First-principles data

With ωB97X-D3(BJ), we obtain for the gas-phase reaction HfCpCl3 + Si(OH)(CH3)(OSiH3)2 → Hf(OSi(CH3)(OSiH3)2)Cl3 + CpH (second reactant: a molecular model of a silanol beside a methyl; surface modeled: a low-k organosilicate) (remark: another of the model's groups binds in the highest saddle, which may lie too low) an entropy of the singlet transition state relative to the separated reactants at 298 K and 1 bar of -244.2 J/(mol K) and a zero-point energy correction to the activation enthalpy from separated reactants (singlet pathway) of -7.1 kJ mol⁻¹.
Calculations on the gas-phase reaction CoCp(CO)2 + SiH(NH2)3 → CoH(CO)2 + Si(NH2)3(cyclo[CHCHCHCHCH]) (second reactant: a molecular model of a hydride on nitride; surface modeled: silicon nitride) with ωB97X-D3(BJ) (remark: another of the model's groups binds in the highest saddle, which may lie too low) yield an entropy of the singlet transition state relative to the separated reactants at 298 K and 1 bar of -204.0 J/(mol K) and a zero-point energy correction to the activation enthalpy from separated reactants (singlet pathway) of 0.8 kJ mol⁻¹.
With ωB97X-D3(BJ), we obtain for the vapor-phase ligand metathesis of MoO2I2 with SiH2Cl2 giving MoO2ClI and SiH2ClI an entropy of the singlet transition state relative to the separated reactants at 298 K and 1 bar of -175.8 J/(mol K) and a zero-point energy correction to the activation enthalpy from separated reactants (singlet pathway) of 2.3 kJ mol⁻¹.
With ωB97X-D3(BJ), we obtain for the silyl-transfer reaction Rh(CH2CHCH2)3 + SiH2Cl2 → Rh(CH2CHCH2)2(SiHCl2) + CH3CHCH2 in the gas phase an entropy of the singlet transition state relative to the separated reactants at 298 K and 1 bar of -172.3 J/(mol K) and a zero-point energy correction to the activation enthalpy from separated reactants (singlet pathway) of 0.4 kJ mol⁻¹.
With ωB97X-D3(BJ), we obtain for the gas-phase silylation Al(CH3CH(CH3)O)(CH3)2 + Si2H6 → Al(SiH3)(CH3)2 + SiH3OCH(CH3)2 an entropy of the singlet transition state relative to the separated reactants at 298 K and 1 bar of -202.3 J/(mol K) and a zero-point energy correction to the activation enthalpy from separated reactants (singlet pathway) of 9.6 kJ mol⁻¹.
Calculations on the insertion reaction SnCl4 + SiCl2 → Sn(SiCl3)Cl3 in the gas phase with ωB97X-D3(BJ) yield an entropy of the singlet transition state relative to the separated reactants at 298 K and 1 bar of -162.4 J/(mol K) and a zero-point energy correction to the activation enthalpy from separated reactants (singlet pathway) of 2.7 kJ mol⁻¹.
With ωB97X-D3(BJ), we obtain for the protonolysis reaction SiH2Cl2(g) + HI(g) → SiH2ClI(g) + HCl(g) an entropy of the singlet transition state relative to the separated reactants at 298 K and 1 bar of -135.4 J/(mol K) and a zero-point energy correction to the activation enthalpy from separated reactants (singlet pathway) of 2.7 kJ mol⁻¹.
Calculations on the gas-phase silylation Ga(CH3)3 + SiHCl3 → Ga(SiCl3)(CH3)2 + CH4 with ωB97X-D3(BJ) yield an entropy of the singlet transition state relative to the separated reactants at 298 K and 1 bar of -161.6 J/(mol K) and a zero-point energy correction to the activation enthalpy from separated reactants (singlet pathway) of 0.2 kJ mol⁻¹.
Calculations on the formation of RuO3(CH3O)(OH) from RuO4 and CH3OH via gas-phase addition with ωB97X-D3(BJ) yield an entropy of the singlet transition state relative to the separated reactants at 298 K and 1 bar of -148.5 J/(mol K) and a zero-point energy correction to the activation enthalpy from separated reactants (singlet pathway) of -4.6 kJ mol⁻¹.
Calculations on the vapor-phase ligand metathesis of InF3 with Si2H6 giving InHF2 and SiH3SiH2F with ωB97X-D3(BJ) yield an entropy of the singlet transition state relative to the separated reactants at 298 K and 1 bar of -147.5 J/(mol K) and a zero-point energy correction to the activation enthalpy from separated reactants (singlet pathway) of 3.4 kJ mol⁻¹.
With ωB97X-D3(BJ), we obtain for the vapor-phase ligand metathesis of HfI4 with SiH2Cl2 giving HfClI3 and SiH2ClI an entropy of the singlet transition state relative to the separated reactants at 298 K and 1 bar of -163.9 J/(mol K) and a zero-point energy correction to the activation enthalpy from separated reactants (singlet pathway) of 2.2 kJ mol⁻¹.
With ωB97X-D3(BJ), we obtain for the gas-phase reaction Hf(CH3)2Cp2 + Si(NH2)4 → Hf(CH3)(NH2)Cp2 + Si(CH3)(NH2)3 (second reactant: a molecular model of an amino group; surface modeled: silicon nitride) (remark: another of the model's groups binds in the highest saddle, which may lie too low) an entropy of the singlet transition state relative to the separated reactants at 298 K and 1 bar of -216.6 J/(mol K) and a zero-point energy correction to the activation enthalpy from separated reactants (singlet pathway) of 18.5 kJ mol⁻¹.
With ωB97X-D3(BJ), we obtain for the vapor-phase conversion of RhCl3 into RhHCl4 via HCl oxidative addition (remark: a ground state's spin is unsure) a ΔS_act at 298 K and 1 bar (triplet PES, separated reactants as reference) of -125.8 J/(mol K) and a ΔZPVE from separated reactants to the transition state on the triplet PES of 1.0 kJ mol⁻¹.
Calculations on the gas-phase reaction in which CH3CH2I adds oxidatively to the acetylacetonato complex Ir(acac)(CO)2 to produce Ir(C2H5)(acac)I(CO)2 (acac: acetylacetonate) with ωB97X-D3(BJ) yield an entropy of the singlet transition state relative to the separated reactants at 298 K and 1 bar of -165.0 J/(mol K) and a zero-point energy correction to the activation enthalpy from separated reactants (singlet pathway) of -3.9 kJ mol⁻¹.
Calculations on the formation of Nb(CH3)3Cl and HCl from Nb(CH3)3Cl2 and a free H atom via gas-phase abstraction with ωB97X-D3(BJ) yield a S(TS) − S(separated reactants) at 298 K and 1 bar on the doublet spin surface of -82.2 J/(mol K) and a ZPVE term in the enthalpy barrier for the doublet channel with respect to infinitely separated reactants of 2.8 kJ mol⁻¹.
Calculations on the protonolysis reaction B(CH3)3(g) + HCl(g) → BCl(CH3)2(g) + CH4(g) with ωB97X-D3(BJ) yield an entropy of the singlet transition state relative to the separated reactants at 298 K and 1 bar of -156.0 J/(mol K) and a zero-point energy correction to the activation enthalpy from separated reactants (singlet pathway) of 7.3 kJ mol⁻¹.
Calculations on the gas-phase reaction Hf(MeCp)2(CH3)2 + Si(NH2)4 → Hf(MeCp)2(CH3)(NH2) + Si(CH3)(NH2)3 (second reactant: a molecular model of an amino group; surface modeled: silicon nitride) with ωB97X-D3(BJ) (remark: another of the model's groups binds in the highest saddle, which may lie too low) yield an entropy of the singlet transition state relative to the separated reactants at 298 K and 1 bar of -217.4 J/(mol K) and a zero-point energy correction to the activation enthalpy from separated reactants (singlet pathway) of 18.0 kJ mol⁻¹.
With ωB97X-D3(BJ), we obtain for the gas-phase oxidative addition Ru(C2H5)Cp(CO) + SiH2Cl2 → Ru(SiH2Cl)(C2H5)CpCl(CO) an entropy of the singlet transition state relative to the separated reactants at 298 K and 1 bar of -188.2 J/(mol K) and a zero-point energy correction to the activation enthalpy from separated reactants (singlet pathway) of 8.2 kJ mol⁻¹.
Calculations on the gas-phase reaction HfCpCl3 + SiH(OSiH3)3 → HfHCpCl2 + SiCl(OSiH3)3 (second reactant: a molecular model of a hydride; surface modeled: silica) with ωB97X-D3(BJ) (remark: another of the model's groups binds in the highest saddle, which may lie too low) yield an entropy of the singlet transition state relative to the separated reactants at 298 K and 1 bar of -239.7 J/(mol K) and a zero-point energy correction to the activation enthalpy from separated reactants (singlet pathway) of 8.0 kJ mol⁻¹.
With ωB97X-D3(BJ), we obtain for the gas-phase reaction Si(OCH3)3(CH2CH2CH3) + Si(CH3)(OSiH3)3 → Si(CH3)(OCH3)2(CH2CH2CH3) + Si(OCH3)(OSiH3)3 (second reactant: a molecular model of a methyl; surface modeled: a low-k organosilicate) an entropy of the singlet transition state relative to the separated reactants at 298 K and 1 bar of -268.0 J/(mol K) and a zero-point energy correction to the activation enthalpy from separated reactants (singlet pathway) of 11.8 kJ mol⁻¹.
With ωB97X-D3(BJ), we obtain for the gas-phase ligand exchange MoO2F2 + SiH2Cl2 → MoO2ClF + SiH2ClF an entropy of the singlet transition state relative to the separated reactants at 298 K and 1 bar of -170.7 J/(mol K) and a zero-point energy correction to the activation enthalpy from separated reactants (singlet pathway) of 3.5 kJ mol⁻¹.
Calculations on the gas-phase oxidative addition RhCp(CO) + CH3CH2I → Rh(C2H5)CpI(CO) with ωB97X-D3(BJ) yield an entropy of the singlet transition state relative to the separated reactants at 298 K and 1 bar of -180.6 J/(mol K) and a zero-point energy correction to the activation enthalpy from separated reactants (singlet pathway) of 1.9 kJ mol⁻¹.
With ωB97X-D3(BJ), we obtain for the gas-phase ligand exchange GeCl4 + Al(N(CH3)2)3 → GeCl3N(CH3)2 + Al(N(CH3)2)2Cl an entropy of the singlet transition state relative to the separated reactants at 298 K and 1 bar of -172.0 J/(mol K) and a zero-point energy correction to the activation enthalpy from separated reactants (singlet pathway) of 2.8 kJ mol⁻¹.
Calculations on the abstraction reaction HfI4 + SiH3 → HfI3 + SiH3I in the gas phase with ωB97X-D3(BJ) yield a S(TS) − S(separated reactants) at 298 K and 1 bar on the doublet spin surface of -159.5 J/(mol K) and a ZPVE term in the enthalpy barrier for the doublet channel with respect to infinitely separated reactants of 9.5 kJ mol⁻¹.